At the BLYP level, the (110) surface of B2 AlRu (film thickness 6.3 Å) shows a work function of 4.35 eV. At the optB88-vdW level, a (0001)-oriented slab of Cu (roughly 14 Å in thickness, outermost Cu sites occupied by Co) shows a calculated band gap of 0.00 eV. According to DFT-PBE, a neutral Mg vacancy (8-fold site) in Li4Mg3Cd (R-3m) (32-atom cell) has a density of states within about 0.4 eV of the Fermi level of 0.354 states/eV per atom. According to DFT-r2SCAN, orthorhombic SnHfSi2O8 (Imm2) has a volume of 10.1 Å³/atom.